Computed values

| Formula | System | Method | P-Ge distance at the transition state (a bond that the reaction forms) [Å] | H-Ge distance at the transition state (a bond that the reaction forms) [Å] | P-H distance at the transition state (a bond that the reaction breaks) [Å] | Lower bound on the transition state's imaginary frequency [cm-1] |
|---|---|---|---|---|---|---|
| clean Si(001)-2×1, with its top layer of Ge | reaction PH3(g) → PH2* + H* (dissociative adsorption) at the two atoms of one dimer (bare Ge and bare Ge), 2.36 nm² cell | r²SCAN+rVV10 | 2.35 | 1.94 | 1.64 | 900 |